First-principles data

According to HSE06, a-InGaZnO₄ (cooled at 270 K/ps) with interstitial O (mean over sites, Fermi level at the conduction band minimum, against ½O2) (remark: a learned potential made the glass; not checked against measurements, and a related check on crystals missed) has a formation energy (charge 0) of 0.91 eV and a formation energy (charge -2) of -1.18 eV. At the RPBE//rev-vdW-DF2 level, CH₃CNCH₃ on Ru(101̄1) (remark: the same calculation in rev-vdW-DF2 missed its lab check) shows a formation energy (against CH4(g), NH3(g) and H2(g)) of 2.83 eV. According to HISS, N on O's site in amorphous In-Ga oxide (In:Ga = 1:2) (at an O site originally bonded to Ga at 1.83 Å, In at 2.06 Å, In at 2.15 Å, Fermi level at the conduction band minimum, against ½N2 and ½O2) (remark: a learned potential made the glass; not checked against measurements, and a related check on crystals missed; one site in one model) has a formation energy (charge +1) of 5.53 eV and a formation energy (charge -1) of 2.76 eV. According to r²SCAN+rVV10//rev-vdW-DF2, HCO adsorbed on Mo(110) precovered with 10.7 F per nm² (1.12 nm² cell) (remark: the same calculation in rev-vdW-DF2 missed its lab check on clean surfaces; the layer rearranges into a higher form than its reference, and a lower one may exist; the layer has a lower arrangement that the search missed) has a formation energy (against CH4(g), H2O(g) and H2(g)) of 0.40 eV and a change in adsorption energy from the clean surface (positive if weaker) of 0.15 eV.